Simulation summary

alpha-quartz SiO<sub>2</sub>, vacancy–hydrogen defect pair (Va<sub>Si</sub>–H<sub>i</sub>), spin magnetic moments of 0 and 1 μB in charge states -1 and -2, respectively / DD-r²SCAN (remark: a lower electronic state was found; one charge is never the lowest (negative U); one vibration describes it poorly; such values missed their lab check) / Huang Rhys factor (charge -1, from the geometry of charge -2): 75 / effective phonon energy (charge -1, along the -1/-2 configuration coordinate): 50 meV / Huang Rhys factor (charge -2, from the geometry of charge -1): 160 / effective phonon energy (charge -2, along the -1/-2 configuration coordinate): 32 meV
cubic Y2O3 (Ia-3), interstitial O, net spin 0 μB at charge +2 and 1 μB at charge +1 / DD-r²SCAN (remark: one vibration describes it poorly; from an extrapolated curve; such values missed their lab check) / Huang Rhys factor (charge +2, from the geometry of charge +1): 36
α-quartz GeO2 (P3121), S on O's site, net spin 0 μB at charge +2 and 1 μB at charge +1, in a metastable form at charge +2 / DD-r²SCAN (remark: the same atoms are lower as another defect; a lower electronic state was found; one vibration describes it poorly; such values missed their lab check) / Huang Rhys factor (charge +2, from the geometry of charge +1): 76 / effective phonon energy (charge +2, along the +2/+1 configuration coordinate): 36 meV / Huang Rhys factor (charge +1, from the geometry of charge +2): 200 / effective phonon energy (charge +1, along the +2/+1 configuration coordinate): 16 meV / emission width at 0 K (electron capture at charge +2): 0.61 eV
monoclinic Ga<sub>2</sub>O<sub>3</sub>, hafnium–vacancy defect pair (Hf<sub>Ga</sub>–Va<sub>Ga</sub>), 4-fold O-coordinated Ga site (mean distance 1.84 Å) and 4-fold O-coordinated Ga site (mean distance 1.84 Å), total magnetic moment 2 μB for q = +2 and 1 μB for q = +1 / HISS (remark: one charge is never the lowest (negative U); the pair isn't bound at some charges; one vibration describes it poorly; such values missed their lab check) / Huang Rhys factor (charge +2, from the geometry of charge +1): 75 / effective phonon energy (charge +2, along the +2/+1 configuration coordinate): 20 meV / Huang Rhys factor (charge +1, from the geometry of charge +2): 82 / effective phonon energy (charge +1, along the +2/+1 configuration coordinate): 31 meV / emission width at 0 K (electron capture at charge +2): 0.53 eV